When the B atom hopping along the Si³⁺-O-Si³⁺ bridge at site 21 in model E of the SiO2/Si(110) interface (Si-O-Si angle 139°) is calculated with HSE06 (VASP, on a learned potential's structure, mesh: 4), the E_f (relative to the atom in c-Si) is 3.09 eV and the reaction energy ΔE for the diffusion step is -0.167 eV.
We ran PET-MAD (a learned potential) on Si migration along the Si⁰–Si²⁺–O path at the Si(111)/SiO2 interface (model A, entry 17, Si–Si = 2.35 Å, ∠Si–O–Si = 135°) and found that its E_f (relative to the atom in c-Si) is 3.50 eV and its E_mig is 0.0886 eV.
When Si diffusion via Si⁰-Ge-O (Ge on the Si³⁺ site) in SiO2/Si(001) interface model A (entry 1, d(Si-Si) = 2.39 Å, ∠Si-O-Si = 118°) is calculated with PET-MAD (a learned potential), the E_f (relative to the atom in c-Si) is 3.66 eV and the reaction energy ΔE for the diffusion step is -0.499 eV.
When B hopping along Ge(for Si²⁺)-O-C(for Si³⁺) at a Si(001)/SiO2 interface, model B (across 19: Si-O-Si 148°) at +2.0% strain is calculated with PET-MAD (a learned potential), the E_f (relative to the atom in c-Si) is 1.47 eV and the reaction energy ΔE for the diffusion step is -0.867 eV.
We ran HSE06 hybrid DFT on S hopping along Si⁴⁺-O-S(for Si⁴⁺) in amorphous SiO2, model A (across 31: Si-O-Si 142°) and found that its E_f (relative to the atom in c-Si) is 1.29 eV, its reaction energy ΔE for the diffusion step is -1.34 eV and its E_mig is 0.0491 eV.
When the Ga jump along Si(0)-Si(2+)-O in model A of the SiO2/Si(001) interface (entry 57, with Si-Si bond length 2.32 Å and Si-O-Si bond angle 148°) is calculated with HSE06 hybrid DFT, the E_f (relative to the atom in c-Si) is 2.93 eV, the reaction energy ΔE for the diffusion step is -0.193 eV and the E_mig is 0.918 eV.
When a single germanium atom migrating along the O–Si⁴⁺–O linkage around site 4 (Si–O–Si angles 128° and 177°) at the model A Si(110)–SiO2 interface subjected to -9.0% strain is calculated with PET-MAD (a learned potential), the E_f (relative to the atom in c-Si) is 4.50 eV and the reaction energy ΔE for the diffusion step is 0.097 eV.
We ran r2SCAN (CP2K, on a learned potential's structure, mesh: 2) on Si hopping along Si²⁺-S(for O)-Si⁴⁺ at a Si(001)/SiO2 interface, model A (across 19: Si-O-Si 144°) and found that its E_f (relative to the atom in c-Si) is 3.75 eV and its reaction energy ΔE for the diffusion step is 0.215 eV.